When a surface Zr atom (bonded to 6 O, and to S of the adsorbate; 1.3 Å below the adsorbate-free surface's top heavy atom) beside reacted MeSH (split into CH3S (on Zr) and H (on O)) on clean m-ZrO2(-111) (0.75 nm⁻² coverage) is calculated with PBEsol ΔSCF on r2SCAN+rVV10 geometries (remark: its lab check passed, but had no case like this; its calibration, in a metal, may not carry over; other products may be lower; less sure for a transition metal in a compound), the Zr 3d5/2 core ionization energy (relative to the vacuum level of the surface with no adsorbate, calibrated using one experimental peak) is 186.24 eV.